| Formula | Symmetry | Case | Theory | Remark | Result | observed |
|---|---|---|---|---|---|---|
| Ti3Ni3GeSi2 | P-62m | on the lattice of Ti3Pt3GeSi2 | DFT-PBEsol | - | density of states within about 0.2 eV of the Fermi energy 0.657 states/eV per atom | - |
| ClHg<sub>2</sub>P | P3m1 | - | DFT-PBE | - | density of states within about 0.2 eV of the Fermi energy 0.156 states/eV per atom | - |
| NbZrN2 | P-6m2 | - | DFT-PBE | - | density of states within about 0.2 eV of the Fermi energy 0.424 states/eV per atom; mean Fermi velocity ⟨v<sub>F</sub>⟩ 3.465 10⁵ m/s | - |
| Li3CrS4 | P-43m | - | DFT (LDA) | - | density of states within about 0.2 eV of the Fermi energy 0.432 states/eV per atom; spin polarisation near the Fermi level 99.65 %; maximum spin magnetic moment on a single atom 0.905 Bohr magnetons | - |
| NiCrS2Br2 | - | sheet | DFT-r2SCAN | - | density of states within about 0.2 eV of the Fermi energy 0.309 states/eV per atom; maximum spin magnetic moment on a single atom 2.657 Bohr magnetons | - |
| AlCu<sub>3</sub>FePd<sub>3</sub> | P-4m2 | - | SCAN | - | density of states within about 0.2 eV of the Fermi energy 0.519 states/eV per atom; spin polarisation near the Fermi level -55.02 %; maximum spin magnetic moment on a single atom 3.364 Bohr magnetons | - |
| MgAuSn | F-43m | on the lattice of MgCuSn | DFT-PBE | - | density of states within about 0.2 eV of the Fermi energy 0.319 states/eV per atom; mean Fermi velocity ⟨v<sub>F</sub>⟩ 10.64 10⁵ m/s | - |
| Ga<sub>2</sub>Zn | Fm-3m | - | WC | - | density of states within about 0.2 eV of the Fermi energy 0.333 states/eV per atom; mean Fermi velocity ⟨v<sub>F</sub>⟩ 13.24 10⁵ m/s | - |
| CSi<sub>7</sub> | R3 | +1.6% biaxial strain in (0001), no Poisson relaxation | DFT-PBE | - | density of states within about 0.2 eV of the Fermi energy 0.115 states/eV per atom; energy difference ΔE with respect to the unstrained lattice 5.590 meV per atom; mean in-plane stress σ<sub>∥</sub> (positive = tensile) 3.379 GPa | - |
| CuO<sub>2</sub>P | P4mm | - | DFT-PBE | - | density of states within about 0.2 eV of the Fermi energy 0.353 states/eV per atom; mean Fermi velocity ⟨v<sub>F</sub>⟩ 4.505 10⁵ m/s | - |
| B1 cerium monotelluride | - | - | DFT-PBE | - | density of states within about 0.2 eV of the Fermi energy 3.877 states/eV per atom; mean Fermi velocity ⟨v<sub>F</sub>⟩ 0.971 10⁵ m/s; spin polarisation near the Fermi level 75.92 %; maximum spin magnetic moment on a single atom 0.776 Bohr magnetons | ordered moment = 0.2 μB (NaCl structure, for Ce) |
| AlVZn<sub>2</sub> | P4/mmm | -1% isotropic strain within the (100) plane | DFT-PBE | - | density of states within about 0.2 eV of the Fermi energy 0.344 states/eV per atom; mean Fermi velocity ⟨v<sub>F</sub>⟩ 4.352 10⁵ m/s; energy difference ΔE with respect to the unstrained lattice 2.396 meV per atom; mean in-plane stress σ<sub>∥</sub> (positive = tensile) -2.499 GPa | - |
| Al<sub>4</sub>Cu<sub>2</sub>NiPt | Pmmm | -2% isotropic strain within the (001) plane | DFT-r2SCAN | - | density of states within about 0.2 eV of the Fermi energy 0.239 states/eV per atom; energy difference ΔE with respect to the unstrained lattice 3.301 meV per atom; mean in-plane stress σ<sub>∥</sub> (positive = tensile) -1.398 GPa | - |
| S<sub>4</sub>Se<sub>2</sub>TaTi<sub>2</sub> | P-3m1 | - | PBE+D3(BJ) | - | density of states within about 0.2 eV of the Fermi energy 0.343 states/eV per atom | - |
| Sn2Ge5Pb | P3m1 | - | DFT (LDA) | - | density of states within about 0.2 eV of the Fermi energy 0.104 states/eV per atom | - |
| Ag<sub>3</sub>Bi<sub>2</sub>Sb<sub>3</sub> | Pm | pressure: 1.5 GPa | revTPSS | - | density of states within about 0.2 eV of the Fermi energy 0.401 states/eV per atom | - |
| AuInSb<sub>2</sub> | R3m | - | DFT-PBE | - | density of states within about 0.2 eV of the Fermi energy 0.661 states/eV per atom; mean Fermi velocity ⟨v<sub>F</sub>⟩ 5.707 10⁵ m/s | - |
| Fe<sub>5</sub>Pd<sub>3</sub>Pt<sub>2</sub> | R-3m | - | DFT-PBEsol | - | density of states within about 0.2 eV of the Fermi energy 1.295 states/eV per atom; spin polarisation near the Fermi level -78.77 %; maximum spin magnetic moment on a single atom 3.057 Bohr magnetons | - |
| VMoC2 | R-3m | at 9 GPa | DFT-PBEsol | - | density of states within about 0.2 eV of the Fermi energy 0.534 states/eV per atom; mean Fermi velocity ⟨v<sub>F</sub>⟩ 5.303 10⁵ m/s | - |
| CuO<sub>4</sub>Sn<sub>3</sub> | P4mm | - | DFT (LDA) | - | density of states within about 0.2 eV of the Fermi energy 0.224 states/eV per atom | - |
| EuO | Fm-3m | +1% uniaxial strain along [111] | PBE+U | doubtful: the result may owe much to the strain of another method's geometry | density of states within about 0.2 eV of the Fermi energy 0.129 states/eV per atom; spin polarisation near the Fermi level 99.84 % | - |
| HfN<sub>2</sub>W | P-6m2 | +3% [1-100] uniaxial strain | DFT-PBEsol | - | density of states within about 0.2 eV of the Fermi energy 0.336 states/eV per atom; energy difference ΔE with respect to the unstrained lattice 7.108 meV per atom; uniaxial stress (tension positive) 7.102 GPa | - |
| C<sub>5</sub>Hf<sub>2</sub>NbTa<sub>2</sub> | Imm2 | [100]–[001] shear strain: +0.75% | DFT-r2SCAN | doubtful: the k-mesh, or the interpolation on it, may be too coarse | density of states within about 0.2 eV of the Fermi energy 0.288 states/eV per atom | - |
| NiZr<sub>2</sub> | I4/mcm | pressure: 4.5 GPa | DFT-r2SCAN | - | density of states within about 0.2 eV of the Fermi energy 0.880 states/eV per atom | - |
| CdCu<sub>2</sub>HfO<sub>4</sub> | I4mm | - | MS2 | - | density of states within about 0.2 eV of the Fermi energy 0.270 states/eV per atom | - |
| AgCo<sub>3</sub> | P-6m2 | at the lattice parameters of Co<sub>3</sub>Pd | DFT-PBE | - | density of states within about 0.2 eV of the Fermi energy 0.887 states/eV per atom; mean Fermi velocity ⟨v<sub>F</sub>⟩ 3.015 10⁵ m/s; spin polarisation near the Fermi level -62.86 %; maximum spin magnetic moment on a single atom 1.652 Bohr magnetons | - |
| Au<sub>4</sub>MnO<sub>4</sub> | I-42m | +0.75% [001] uniaxial strain | DFT-PBE | - | density of states within about 0.2 eV of the Fermi energy 0.404 states/eV per atom; spin polarisation near the Fermi level 61.13 %; maximum spin magnetic moment on a single atom 0.637 Bohr magnetons; energy difference ΔE with respect to the unstrained lattice 0.098 meV per atom; uniaxial stress (tension positive) 0.416 GPa | - |
| ordered NbS<sub>1.5</sub>Se<sub>0.5</sub> | P3m1 | - | GFN1-xTB (tight binding) | - | density of states within about 0.2 eV of the Fermi energy 1.482 states/eV per atom | - |
| Si<sub>4</sub>TaTi<sub>2</sub>Zr | Pmm2 | - | DFT-PBE | - | density of states within about 0.2 eV of the Fermi energy 0.569 states/eV per atom | - |
| CGe<sub>2</sub>Pb | P3m1 | -1% isotropic strain within the (0001) plane | optB88-vdW | - | density of states within about 0.2 eV of the Fermi energy 0.449 states/eV per atom; mean Fermi velocity ⟨v<sub>F</sub>⟩ 5.586 10⁵ m/s | - |
| BiC<sub>2</sub>Ta | P3m1 | - | DFT (LDA) | - | density of states within about 0.2 eV of the Fermi energy 0.369 states/eV per atom | - |
| zinc germanium dinitride (ZnGeN<sub>2</sub>) | P-6m2 | at the lattice parameters of ZnSiN<sub>2</sub> | LDA (VWN) | - | density of states within about 0.2 eV of the Fermi energy 0.277 states/eV per atom; mean Fermi velocity ⟨v<sub>F</sub>⟩ 4.416 10⁵ m/s | - |